{"compound": "CO2 (carbon dioxide)", "space_group": "Pnma", "system": "under an applied pressure of 2 GPa", "method": "HSE06+D3", "volume change [%]": -15.45}
{"compound": "Fe2MnPd", "space_group": "Fm-3m", "system": "under an applied pressure of 20 GPa", "method": "DFT-PBEsol", "remark": "doubtful", "volume change [%]": -9.009}
{"compound": "CsK2InBr4", "space_group": "I4/mmm", "system": "under an applied pressure of 4 GPa", "method": "DFT-HSE06", "volume change [%]": -16.84}
{"compound": "Ga7N2As3Sb2", "space_group": "R3m", "system": "under an applied pressure of 0.5 GPa", "method": "DFT-r2SCAN", "volume change [%]": -0.675}
{"compound": "Y8Te3", "space_group": "R-3m", "system": "under an applied pressure of 8 GPa", "method": "DFT-r2SCAN", "volume change [%]": -13.21}
{"compound": "hexagonal Al4SiC4", "system": "under an applied pressure of 3 GPa", "method": "DFT-HSE06", "volume change [%]": -1.582}
{"compound": "Cd2ZnS2Se", "space_group": "P3m1", "system": "under an applied pressure of 4.5 GPa", "method": "DFT-PBEsol", "volume change [%]": -6.174}
{"compound": "MgLa2", "space_group": "I4/mmm", "system": "under an applied pressure of 6 GPa", "method": "DFT-r2SCAN", "volume change [%]": -15.51}